r2SCAN+D4 gives MoTeSe (P-3m1) a calculated energy gap of 0.64 eV.
HSE predicts that SrCo2F6 (P-31m) (remark: the magnetic order is undecided) has a total magnetic moment per atom of 0.67 μB per atom.
r2SCAN+rVV10 gives cinnabar (mercury(II) sulfide) (P3121) a shear modulus μ of 15 GPa and a modulus of elasticity of 37 GPa.
DD-r2SCANH with spin-orbit coupling gives BaLuCuSe3 (Cmcm) a calculated energy gap of 1.99 eV.
r²SCAN predicts that MoIrSi (Pnma) has a maximum local magnetic moment of 0.61 μB, a magnetic polarization J of 0.00 T, an absolute spin polarisation at the Fermi level of 0.00 % and a magnetic energy difference ΔE = E_other − E_FM (lowest-energy other order) of -10 meV per magnetic atom.
r2SCAN+rVV10 predicts that ordered SnTe0.25Se1.75 (R3m) has a total magnetic moment per atom of 0.00 μB per atom.
HSE gives AgGa11O12F12 (C2) a calculated energy gap of 2.43 eV.
the study of a molecule's splitting in DFT (r2SCAN, on a path from the gas that only a learned potential relaxed) gives Mg3Ni2(201) (P4/mbm) (remark: on (201)) a H2 dissociation barrier starting from the gas-phase molecule at the r2SCAN level of 0 eV.
r²SCAN gives Nd2Ni2Sn (Immm) an average volume per atom of 21.4 Å^3/atom.
r²SCAN predicts that Ti4Pt4AlGe3 (P-43m) has a shear modulus μ of 51 GPa and a modulus of elasticity of 138 GPa.
r2SCAN+rVV10 gives Rb2K4Mg3Si3Te6Se6(100) (Cmm2) a depth of the valence band maximum below the vacuum level in semilocal DFT of 3.16 eV and an electron affinity at the semilocal level of 1.02 eV.
r²SCAN gives RaSi5PN9 (Pmn21) a calculated energy gap of 3.92 eV.